Computed values

Calculations on WMo₂AlN₄ (space group #8) ((001) biaxial strain, ε = +2.25%) with MACE-MPA-0 (machine-learned potential) yield an E_strain of 7.927 meV atom⁻¹ and an average in-plane stress (tensile positive) of 4.814 GPa.
Calculations on MoGeSi (space group #107) ((001) biaxial strain, ε = +1%) with PBEsol yield an E_strain of 3.748 meV atom⁻¹ and an average in-plane stress (tensile positive) of 4.318 GPa.
Calculations on a sheet of Sb2Te3 (+1% biaxial strain in its plane) with r²SCAN yield an E_strain of 1.622 meV atom⁻¹ and a mean in-plane 2D stress (positive = tensile) of 0.799 N/m.
With rigid-ion Morse (force field), we obtain for Ruddlesden–Popper Ba₃Zr₂O₇ (sheared by +3% between the [110] and [001] axes) an E_strain of 1.780 meV atom⁻¹ and a tangential stress of 1.192 GPa.
Calculations on BeZnSeTe (space group #156) ((0001) biaxial strain, ε = -0.75%) with PET-OMat-S (machine-learned potential) yield an E_strain of 1.050 meV atom⁻¹ and an average in-plane stress (tensile positive) of -0.975 GPa.
Calculations on ordered AlTe₀.₅Se₀.₃₇₅S₀.₁₂₅ (space group #156) ((0001) biaxial strain, ε = -3.6%) with PET-MAD-S 1.6+D3(BJ) (machine-learned potential) yield an E_strain of 23.69 meV atom⁻¹ and an average in-plane stress (tensile positive) of -4.080 GPa.
With PBEsol, we obtain for ordered Ga₀.₅Al₀.₅P₀.₅As₀.₅ (space group #25) ((001) biaxial strain, ε = +1%) an E_strain of 1.563 meV atom⁻¹ and an average in-plane stress (tensile positive) of 1.183 GPa.
Calculations on WO3 (space group Pm-3m) (-0.75% biaxial strain in the (110) plane) with PBEsol yield an E_strain of 2.335 meV atom⁻¹ and an average in-plane stress (tensile positive) of -3.480 GPa.
Calculations on Ru₃Ir₅ (space group #38) ((001) biaxial strain, ε = +1.2%) with r²SCAN yield an E_strain of 8.475 meV atom⁻¹ and an average in-plane stress (tensile positive) of 8.152 GPa.
Calculations on SrCaPbTiO6 (space group I-4) (-1.5% biaxial strain in the (001) plane) with PBE (remark: doubtful: it includes the strain energy of another functional's geometry) yield an E_strain of 13.89 meV atom⁻¹.
With PET-MAD-S 1.6+D3(BJ) (machine-learned potential), we obtain for W4SeS7 (space group Cm) (-2.4% biaxial strain in the (100) plane) an E_strain of 20.81 meV atom⁻¹ and an average in-plane stress (tensile positive) of -7.707 GPa.
With PBEsol, we obtain for ordered Sn₀.₅GeSi₁.₅N₄ (space group #6) (+2.4% biaxial strain in (001), no Poisson relaxation) an E_strain of 15.61 meV atom⁻¹ and an average in-plane stress (tensile positive) of 8.700 GPa.
Calculations on L10 AuCu (space group #123) ((001) biaxial strain, ε = -1%) with PET-OMat-S (machine-learned potential) yield an E_strain of 0.446 meV atom⁻¹ and an average in-plane stress (tensile positive) of -0.514 GPa.
Calculations on In3P2As (space group C222) (+1.5% uniaxial strain along [010], other dimensions held) with GFN1-xTB (tight binding) yield an E_strain of 1.520 meV atom⁻¹ and an applied uniaxial stress (σ > 0 for tension) of 1.196 GPa.
With PET-MAD-S 1.6+D3(BJ) (machine-learned potential), we obtain for ordered W₀.₂₅Mo₀.₇₅S₀.₅Se₁.₅ (space group #8) ((100) biaxial strain, ε = -4.5%) an E_strain of 59.03 meV atom⁻¹ and an average in-plane stress (tensile positive) of -10.73 GPa.
With r²SCAN, we obtain for Al₃NP₂ (space group #156) ((0001) biaxial strain, ε = -1.5%) an E_strain of 5.399 meV atom⁻¹ and an average in-plane stress (tensile positive) of -3.432 GPa.
With PBEsol, we obtain for ordered Ta₀.₅Nb₀.₅As₀.₂₅P₀.₇₅ (space group #8) ((010) biaxial strain, ε = -2.4%) an E_strain of 19.98 meV atom⁻¹ and an average in-plane stress (tensile positive) of -8.412 GPa.
Calculations on YSc₄Al₂N₇ (space group #107) ((100) biaxial strain, ε = -2.4%) with PBE yield an E_strain of 18.20 meV atom⁻¹ and an average in-plane stress (tensile positive) of -11.00 GPa.
Calculations on FeCoPtNi₅ (space group #123) (+1.2% [110] uniaxial strain) with EAM (force field) yield an E_strain of 0.778 meV atom⁻¹ and an applied uniaxial stress (σ > 0 for tension) of 1.783 GPa.
With PET-MAD-S 1.6 (machine-learned potential), we obtain for NaLaZr₂O₆ (space group #44) (+2% [010] uniaxial strain) an E_strain of 3.819 meV atom⁻¹ and an applied uniaxial stress (σ > 0 for tension) of 4.458 GPa.
Calculations on ErPt₅ (space group #191) (-0.8% [112̄0] uniaxial strain) with MACE-MPA-0 (machine-learned potential) yield an E_strain of 0.698 meV atom⁻¹ and an applied uniaxial stress (σ > 0 for tension) of -1.546 GPa.
Calculations on Na2MoO4 (space group Fd-3m) (+2% biaxial strain in the (001) plane) with BLYP yield an E_strain of 3.297 meV atom⁻¹ and an average in-plane stress (tensile positive) of 1.753 GPa.
With PET-MAD-S 1.6 (machine-learned potential), we obtain for zinc-blende AlAs (space group #216) ((111) biaxial strain, ε = +2%) an E_strain of 8.795 meV atom⁻¹ and an average in-plane stress (tensile positive) of 2.959 GPa.
With GFN1-xTB (tight binding), we obtain for Pb₃CdSeTe₃ (space group #38) (sheared by +1.2% between the [010] and [100] axes) an E_strain of 0.169 meV atom⁻¹ and a tangential stress of 0.163 GPa.